{"compound": "Pd4Cu5Sb", "space_group": "P-1", "method": "DFT-r2SCAN", "principal EFG component V_zz at the Sb site [×10²¹ V/m²]": 9.64, "EFG asymmetry parameter η at the Sb site": 0.73, "magnitude of the Sb quadrupole coupling constant [MHz]": 127, "position of the highest-frequency peak in the antimony NQR spectrum [MHz]": 35.0}
{"compound": "rubidium lead neptunium oxide (Rb4PbNp3O12)", "space_group": "Im-3m", "method": "r2SCAN+U", "average QTAIM charge of Rb [e]": 0.86, "average QTAIM charge of Pb [e]": 1.50, "average QTAIM charge of Np [e]": 2.82, "average QTAIM charge of O [e]": -1.12}
{"compound": "SrAu2Ge2", "space_group": "I4/mmm", "method": "DFT-r2SCAN", "principal EFG component V_zz at the Sr site [×10²¹ V/m²]": -0.59, "EFG asymmetry parameter η at the Sr site": 0.00, "magnitude of the Sr quadrupole coupling constant [MHz]": 4.36, "position of the highest-frequency peak in the strontium NQR spectrum [MHz]": 0.726, "principal EFG component V_zz at the Ge site [×10²¹ V/m²]": 3.67, "EFG asymmetry parameter η at the Ge site": 0.00}
{"compound": "strontium iridium aluminum silicide (SrIrAlSi2)", "space_group": "I-4m2", "method": "DFT-r2SCAN", "density of electronic states at ε_F [per eV per atom]": 0.28}
{"compound": "Mn-Fe compound MnFe3", "space_group": "I4/mmm", "method": "DFT-r2SCAN", "G [GPa]": 57.0, "Young modulus [GPa]": 152, "ν": 0.33, "crystallographic density D_x [g cm⁻³]": 7.52, "bulk modulus under hydrostatic loading [GPa]": 147, "universal anisotropy index A^U": 6.5}
{"compound": "C6H8CdClO3P", "space_group": "C2/c", "method": "r2SCAN+rVV10", "E_f [eV per atom]": -0.60}
{"compound": "KNpF6", "space_group": "P-31c", "method": "r2SCAN+U", "μ_Np [Bohr magnetons]": 1.78}
{"compound": "Ba-In-Sn-Bi compound Ba3In2SnBi6", "space_group": "P-3m1", "method": "r2SCAN+rVV10", "6p-projected local density of states at the Fermi level per eV per bismuth atom": 0.39}
{"compound": "hafnium indium carbide (Hf4InC3)", "space_group": "P6_3/mmc", "method": "DFT-r2SCAN", "average volume per atom [Å^3/atom]": 15.1}
{"compound": "thallium cobalt oxide (TlCo3O6)", "space_group": "C2/m", "method": "r2SCAN+U", "2p-projected electron count per O site in the occupied bands": 4.9, "centre of gravity of the occupied O 2p states with respect to the top of the valence band [eV]": -3.28}
{"compound": "Ho(IO3)3", "space_group": "P21/c", "method": "DFT-r2SCAN", "m_e* at 4° from a [m_0]": 1.3, "electron effective mass along b [m_0]": 2.4, "conduction-band effective mass at 4° from the normal to the (001) plane [m_0]": 5.3}
{"compound": "MoRuP", "space_group": "Pnma", "method": "DFT-r2SCAN", "magnetic moment [μ_B/atom]": 0.00}
{"compound": "titanium molybdenum carbide (Ti3MoC3)", "space_group": "Cmcm", "method": "DFT-r2SCAN", "Im ε_inter at ħω = 3 eV": 16, "Im ε_inter at ħω = 5 eV": 10}
{"compound": "magnesium manganese phosphide (MgMn6P4)", "space_group": "P-6m2", "method": "DFT-r2SCAN", "ρλ along the worst axis [×10⁻¹⁶ Ω m²]": 35.5}
{"compound": "lanthanum yttrium scandium oxide (La2YScO6)", "space_group": "P2_1/c", "method": "DFT-r2SCAN", "hole effective mass at 11° from the a axis [m_0]": 2.6, "b-axis hole effective mass [m_0]": 3.1, "m* of holes at 11° from the normal to (001) [m_0]": 4.1}
{"compound": "Cm3CoAl3Ge2", "space_group": "P-62m", "method": "DFT-r2SCAN", "average Bader charge of Cm [e]": 1.22, "average QTAIM charge of Co [e]": -2.00, "average QTAIM charge of Al [e]": 0.67, "average QTAIM charge of Ge [e]": -1.84}
{"compound": "thallium erbium zirconium selenide (Tl3Er3ZrSe8)", "space_group": "R-3m", "method": "DFT-HSE06", "remark": "4f levels left out", "computed electronic band gap [eV]": 1.21}
{"compound": "Mn2Si4O11", "space_group": "P-1", "method": "r2SCAN+U", "average QTAIM charge of Mn [e]": 1.88, "average QTAIM charge of Si [e]": 3.34, "average QTAIM charge of O [e]": -1.56}
{"compound": "Li4TiO4", "space_group": "Cmcm", "method": "DFT-r2SCAN", "average QTAIM charge of Li [e]": 0.89, "average QTAIM charge of Ti [e]": 2.21, "average QTAIM charge of O [e]": -1.44}
{"compound": "Sr2SiS8O28", "space_group": "P2_1/c", "method": "DFT-r2SCAN", "closest S–O contact distance [angstrom]": 1.42, "closest Si–O contact distance [angstrom]": 1.77, "closest Sr–O contact distance [angstrom]": 2.52}
{"compound": "Hf-Ir-Cu compound Hf4IrCu", "space_group": "P4/mmm", "method": "DFT-r2SCAN", "G [GPa]": 62.3, "Young modulus [GPa]": 164, "ν": 0.31, "crystallographic density D_x [g cm⁻³]": 14.3, "bulk modulus under hydrostatic loading [GPa]": 146, "universal anisotropy index A^U": 0.30}
{"compound": "nickel cobalt oxide (NiCoO3)", "space_group": "P-1", "method": "r2SCAN+U", "E_f [eV per atom]": -1.04}
{"compound": "ordered Hf0.5Zr1.5Cu", "space_group": "P4mm", "method": "DFT-r2SCAN", "reflectance at a wavelength of 450 nm [%]": 63, "reflectance at a wavelength of 550 nm [%]": 55, "reflectance at a wavelength of 633 nm [%]": 55, "reflectance at a wavelength of 650 nm [%]": 55}
{"compound": "Hf-Ta-Nb compound HfTaNb4", "space_group": "C2/m", "method": "DFT-r2SCAN", "elastic constant C44 [GPa]": 21.3, "elastic constant C55 [GPa]": 27.8, "elastic constant C66 [GPa]": 17.8, "elastic constant C15 [GPa]": 16.3, "elastic constant C25 [GPa]": 5.3, "elastic constant C35 [GPa]": -12.7}
{"compound": "sodium titanium oxide (Na4TiO4)", "space_group": "P-1", "method": "DFT-r2SCAN", "principal EFG component V_zz at the Ti site [×10²¹ V/m²]": -2.80, "EFG asymmetry parameter η at the Ti site": 0.22, "magnitude of the Ti quadrupole coupling constant [MHz]": 16.7, "position of the highest-frequency peak in the titanium NQR spectrum [MHz]": 3.56}
{"compound": "thallium strontium tin chloride (Tl2SrSnCl6)", "space_group": "R3", "method": "r2SCAN+rVV10", "average electron effective mass [m_0]": 1.40}
{"compound": "Nb3CoN", "space_group": "Cmcm", "method": "DFT-r2SCAN", "magnetic moment [μ_B/atom]": 0.00}
{"compound": "Ca-Pt-Au compound CaPtAu3", "space_group": "Cmcm", "method": "DFT-r2SCAN", "reflectance at a wavelength of 450 nm [%]": 51, "reflectance at a wavelength of 550 nm [%]": 53, "reflectance at a wavelength of 633 nm [%]": 54, "reflectance at a wavelength of 650 nm [%]": 55}
{"compound": "lanthanum scandium magnesium germanide (LaScMgGe2)", "space_group": "I-4m2", "method": "DFT-r2SCAN", "average interband contribution to Im(ε) in the 800–2500 nm range": 27}
{"compound": "lithium copper oxide (LiCu2O3)", "space_group": "Pmmn", "method": "DFT-r2SCAN", "Bader volume averaged over Li sites [Å^3]": 3.0, "Bader volume averaged over Cu sites [Å^3]": 9.3, "Bader volume averaged over O sites [Å^3]": 12.1}
{"compound": "potassium cerium chromium oxide (K3CeCr2O8)", "space_group": "Cm", "method": "r2SCAN+U", "average electron effective mass [m_0]": 4.60}
{"compound": "rubidium protactinium uranium telluride (Rb3PaU2Te6)", "space_group": "C2/m", "method": "r2SCAN+rVV10", "5f-projected electron count per U site in the occupied bands": 3.1, "band center ε_5f − E_F of occupied U states [eV]": -0.92, "5s-projected electron count per Te site in the occupied bands": 1.7, "band center ε_5s − E_F of occupied Te states [eV]": -11.55, "5p-projected electron count per Te site in the occupied bands": 4.6, "band center ε_5p − E_F of occupied Te states [eV]": -3.23}